Within DFT-r2SCAN, MnU2C3 (Immm, #71) is found to have a largest atomic moment of 2.25 μB, a magnetisation of 0.00 T and a size of the spin polarisation at Fermi level of 0.0 %. MgB2Se4 (I-4, #82) was studied in DD-RSH-CAM with spin-orbit coupling, where its computed band gap equals 3.69 eV. Within DFT-PBE, Sc2As (I4/mmm, #139) is found to have a net moment of 0.00 μB/atom. CoMnB (Pmma, #51) was studied in DFT-r2SCAN, where its net moment equals 0.00 μB/atom. KCd4Bi3 (P4/mmm) was studied in DFT-r2SCAN, where its bulk modulus equals 24 GPa. Within r2SCANh, ThBaN2 (P63/mmc, #194) is found to have a computed band gap of 1.23 eV. Sn2O3 (C2/m) was studied in DFT-PBE, where its net moment equals 0.00 μB/atom. Ba2BiAcO6 (C2/m) was studied in DFT-r2SCAN, where its computed band gap equals 2.49 eV. Within r2SCAN+rVV10, Au2RbCs (P4/mmm, #123) is found to have a net moment of 0.00 μB/atom. Within DFT-PBE, LiOCN (Cm) is found to have an energy of formation of -0.99 eV/atom. Within DFT-r2SCAN, Hg2Ca (Fd-3m, #227) (no spin) is found to have a volume of 25.3 Å³/atom. FeNa3O4 (C2/m, #12) was studied in r2SCAN+U, where its density equals 3.64 g/cm³ and its states at Fermi level equals 0.26 per eV per atom. Within DFT-HSE06, cubic perovskite SrLiH3 is found to have a computed band gap of 2.77 eV. CuTeI (P4122, #91) was studied in r2SCAN+rVV10, where its net moment equals 0.00 μB/atom. Mg2NCl (P3m1) was studied in DFT-r2SCAN, where its net moment equals 0.00 μB/atom. CoLiCl2 (R-3m, #166) was studied in r2SCAN+rVV10, where its volume equals 15.9 Å³/atom. Ni9Y2La (R-3m, #166) was studied in DFT-r2SCAN, where its energy of formation equals -0.32 eV/atom. SnLa2Se3 (P-4m2, #115) was studied in HSEsol, where its volume equals 26.2 Å³/atom. Ni2Ti3Si (Fd-3m, #227) was studied in DFT-r2SCAN, where its largest atomic moment equals 0.42 μB, its magnetisation equals 0.28 T, its size of the spin polarisation at Fermi level equals 35 % and its lead of parallel spins over the best other order equals 9 meV per magnetic atom. Within r2SCAN+rVV10, Ti3As2Te2 (R-3m, #166) is found to have an energy above competing phases of 31 meV/atom and a states at Fermi level of 0.53 per eV per atom. Ir9Fe2Mn5 (I4/mmm, #139) was studied in DFT-r2SCAN, where its net moment equals 0.11 μB/atom. PrZrSb (I4/mmm) was studied in r2SCAN+rVV10 (remark: 4f moments left out), where its largest atomic moment equals 0.15 μB, its magnetisation equals 0.06 T, its size of the spin polarisation at Fermi level equals 20 % and its lead of parallel spins over the best other order equals 17.5 meV per magnetic atom. PdSnF8 (C2/m) was studied in DFT-r2SCAN, where its energy of formation equals -1.94 eV/atom. Within DFT-r2SCAN, Zn2Pt3S2 (R-3m, #166) is found to have a computed band gap of 0.00 eV. Within DFT-PBE, B2 TlLi is found to have an energy of formation of -0.23 eV/atom. Experiment gives it a formation enthalpy of -53.6 kJ/mol (B2). HfFr2I6 (Fm-3m, #225) was studied in r2SCAN+rVV10, where its volume equals 44.0 Å³/atom. stibiocolumbite (NbSbO4) was studied in r2SCAN+rVV10, where its net moment equals 0.00 μB/atom. MgNa3SbO5 (C2/m, #12) was studied in DFT-r2SCAN, where its density equals 4.32 g/cm³, its energy above competing phases equals 15 meV/atom and its cohesive energy equals 4.23 eV/atom. Within DFT-PBE, Pb3La3Ca2I (P63/mcm, #193) is found to have an energy of formation of -0.76 eV/atom. Within DFT-r2SCAN, Nb2CuO6 (P21/c, #14) is found to have a density of 5.55 g/cm³, an energy above competing phases of 31 meV/atom and a cohesive energy of 6.14 eV/atom. Experiment gives Nb2CuO6 (phase not stated) a density of 5.6 g/cm³. Within r2SCANh, HfLi2TeO6 (R3, #146) is found to have a volume of 10.5 Å³/atom. Within DFT-r2SCAN, HgLa3N (Imma, #74) (no spin) is found to have a density of 7.88 g/cm³, a cohesive energy of 4.35 eV/atom and a states at Fermi level of 0.481 per eV per atom.